## 4H-SiC, aluminum substituting for silicon neighboring oxygen substituting for carbon (Al(Si)–O(C)), 4H host, complex of charge -1 spanning the Si site (4 C atoms 1.88–1.89 Å away) and the C site (4 Si atoms 1.88–1.90 Å away)
r²SCAN results
remark: such values missed their lab check
initial-state shift in C 1s core-electron binding energy (ΔCEBE) from its perfect-crystal value, for a single atom 3.7 Å from the defect center: -0.64 eV
initial-state shift in C 1s core-electron binding energy (ΔCEBE) from its perfect-crystal value, for a single atom 3.8 Å from the defect center: -0.07 eV